Simulation summary

At the SevenNet-0 (machine-learned potential) level, SnGe2SiO8 in Immm shows a Voigt–Reuss–Hill shear modulus of 103.3 GPa and an E_VRH of 263.9 GPa.